DFT results

* KSc12S16 [R-3m]: r²SCAN+rVV10 total magnetic moment per atom 0.00 μB/atom